K₂SrTa₂O₇ in I4/mmm (at p = 12 GPa) was studied in PBEsol (remark: doubtful: two programs disagree under PBEsol), where its static dielectric constant equals 30.6.